Simulation summary

| compound | space group | method | result |
|---|---|---|---|
| SrSbAs | P21/m | r2SCAN+rVV10 | interband ε_2 at 0.5 eV 23; interband ε_2 at 0.75 eV 21; interband ε_2 at 1 eV 19; interband ε_2 at 1.25 eV 30; interband ε_2 at 1.5 eV 12; interband ε_2 at 2 eV 6.7 |
| ZrTi2Al4 | I4/mmm | r²SCAN | interband ε_2 at 0.5 eV 46; interband ε_2 at 0.75 eV 31; interband ε_2 at 1 eV 32; interband ε_2 at 1.25 eV 24; interband ε_2 at 1.5 eV 24; interband ε_2 at 2 eV 20 |
| CaMg3Au | P21/m, #11 | r²SCAN | interband ε_2 at 0.5 eV 103; interband ε_2 at 0.75 eV 71; interband ε_2 at 1 eV 40; interband ε_2 at 1.25 eV 25; interband ε_2 at 1.5 eV 18; interband ε_2 at 2 eV 12 |
| Sr2Rh2Sb | C2/c | r²SCAN | interband ε_2 at 0.5 eV 39; interband ε_2 at 0.75 eV 33; interband ε_2 at 1 eV 29; interband ε_2 at 1.25 eV 25; interband ε_2 at 1.5 eV 21; interband ε_2 at 2 eV 15 |
| Pt4AlSi | P4/mmm | r²SCAN | interband ε_2 at 0.5 eV 24; interband ε_2 at 0.75 eV 26; interband ε_2 at 1 eV 35; interband ε_2 at 1.25 eV 33; interband ε_2 at 1.5 eV 30; interband ε_2 at 2 eV 24 |
| SrAg2Au | Cmcm | r²SCAN | interband ε_2 at 0.5 eV 42; interband ε_2 at 0.75 eV 53; interband ε_2 at 1 eV 32; interband ε_2 at 1.25 eV 25; interband ε_2 at 1.5 eV 23; interband ε_2 at 2 eV 13 |
| B2 TaMo | - | r²SCAN | interband ε_2 at 0.5 eV 41; interband ε_2 at 0.75 eV 31; interband ε_2 at 1 eV 27; interband ε_2 at 1.25 eV 29; interband ε_2 at 1.5 eV 18; interband ε_2 at 2 eV 15 |
| Ti3Si | I4/mmm, #139 | r²SCAN | interband ε_2 at 0.5 eV 71; interband ε_2 at 0.75 eV 64; interband ε_2 at 1 eV 44; interband ε_2 at 1.25 eV 31; interband ε_2 at 1.5 eV 23; interband ε_2 at 2 eV 20 |
| Zr2S3 | R-3, #148 | r²SCAN | interband ε_2 at 3 eV 5.8; interband ε_2 at 5 eV 6.4 |
| PtCu2Zn8 | Imm2, #44 | r²SCAN | interband ε_2 at 0.5 eV 140; interband ε_2 at 0.75 eV 61; interband ε_2 at 1 eV 33; interband ε_2 at 1.25 eV 20; interband ε_2 at 1.5 eV 17; interband ε_2 at 2 eV 18 |
| LaRhPtAl5 | Imm2 | r²SCAN | interband ε_2 at 0.5 eV 41; interband ε_2 at 0.75 eV 39; interband ε_2 at 1 eV 33; interband ε_2 at 1.25 eV 27; interband ε_2 at 1.5 eV 22; interband ε_2 at 2 eV 18 |
| YNiAu | C2/m, #12 | r²SCAN | interband ε_2 at 0.5 eV 50; interband ε_2 at 0.75 eV 34; interband ε_2 at 1 eV 29; interband ε_2 at 1.25 eV 28; interband ε_2 at 1.5 eV 27; interband ε_2 at 2 eV 20 |
| CaCu3Co4O12 | Im-3, #204 | r2SCAN+U | interband ε_2 at 3 eV 8.8; interband ε_2 at 5 eV 5.9 |
| CrNi2Rh | P4/mmm, #123 | r²SCAN | interband ε_2 at 0.5 eV 77; interband ε_2 at 0.75 eV 45; interband ε_2 at 1 eV 39; interband ε_2 at 1.25 eV 37; interband ε_2 at 1.5 eV 36; interband ε_2 at 2 eV 46 |
| MgGa2 | Cmmm, #65 | r²SCAN | interband ε_2 at 0.5 eV 152; interband ε_2 at 0.75 eV 113; interband ε_2 at 1 eV 78; interband ε_2 at 1.25 eV 54; interband ε_2 at 1.5 eV 38; interband ε_2 at 2 eV 23 |
| Sc2Ni3Si | R-3m, #166 | r²SCAN | interband ε_2 at 3 eV 11; interband ε_2 at 5 eV 7.5 |